{"compound": "amorphous SiO2 surface with 4.1 OH groups per nm²", "system": "loss peak (mostly the O-H stretch of weakly hydrogen-bonded OH bonded to Hf and Si) in the infrared difference spectrum (after less before, reacting groups only, field normal to the surface, 20 cm-1 line width) of the step (O)2HfCl2* + H2O → (O)2HfCl(OH)* + HCl (earlier: HfCl4 binds at O-H and loses Cl as HCl, then the grafted group loses Cl as HCl to another O-H), in-plane cell area of 1.5 nm²", "method": "r2SCAN+rVV10", "remark": "not checked against measurements; one small patch, and a learned potential made the glass; the product may have lower forms", "infrared intensity lost (per cell, as that of one line of the same height) [km/mol]": 3.1}
{"compound": "amorphous HfO2 surface with 6.7 OH groups per nm²", "system": "loss peak (mostly the O-H stretch of hydrogen-bonded OH bonded to two Hf) in the infrared difference spectrum (after less before, reacting groups only, field normal to the surface, 20 cm-1 line width) of the step O-H* + HfCl4 → O-HfCl3* + HCl, in-plane cell area of 1.2 nm²", "method": "r2SCAN+rVV10", "remark": "not checked against measurements; one small patch, and a learned potential made the glass; the product may have lower forms", "infrared intensity lost (per cell, as that of one line of the same height) [km/mol]": 9.8}
{"compound": "amorphous InGaZnO4 surface with 6.9 OH groups per nm²", "system": "loss peak (mostly the symmetric C-H stretch of CH3 bonded to Sn) in the infrared difference spectrum (after less before, reacting groups only, field normal to the surface, 20 cm-1 line width) of the step O-SnMe3* + H2O → O-SnMe2(OH)* + CH4 (earlier: SnMe4 binds at O-H and loses Me as CH4), in-plane cell area of 1.2 nm²", "method": "r2SCAN+rVV10", "remark": "not checked against measurements; one small patch, and a learned potential made the glass; the product may have lower forms", "infrared intensity lost (per cell, as that of one line of the same height) [km/mol]": 5.6}